[DFT-r2SCAN] baddeleyite (zirconium dioxide), nearest-neighbor Hf_Zr–H_i pair, defect charge of +1: Bader charge of O (one atom 2.9 Å from the defect's centre) = -1.35 e, Bader charge of O (one atom 3.0 Å from the defect's centre) = -1.36 e, Bader charge of O (mean over 2 atoms 3.1 Å from the defect's centre) = -1.32 e, Bader charge of Zr (mean over 2 atoms 3.3 Å from the defect's centre) = 2.67 e, Bader charge of O (one atom 3.5 Å from the defect's centre) = -1.36 e, Bader charge of O (one atom 3.6 Å from the defect's centre, the lower in value of 2 sorts there) = -1.36 e
[r²SCAN on r²SCAN+rVV10 geometries] hydroxylated monoclinic HfO2 (-111) facet with 2.3 terminal OH and 2.3 μ-OH groups per nm², O atom (bonded to C; O-C 1.14 Å; one of 2 alike) of intact adsorbed Cr(CO)6, surface concentration Γ = 0.76 nm⁻² (remark: a bond of the surface opens; less sure, as electrons probably drifted into a level that the hole pulls down): Bader charge of O (with the core hole, counting its charge) = -0.68 e, adsorbate's gain of Bader electrons with the core hole (which overstates the charge transfer) = 0.14